WHf$_4$Se$_6$Te$_4$ (P3m1, trigonal) by rev-vdW-DF2 → DOS within ~0.4 eV of E$_F$ 0.323 states/eV per atom